DFT results

Crystal; Symmetry; Functional; Remark; Energy of mixing from BiSbS3 and ScSbS3 in the C2/m structure [meV/atom]
BiS6Sb2Sc; #8; r²SCAN; doubtful: it includes the strain energy of another functional's geometry; 10.43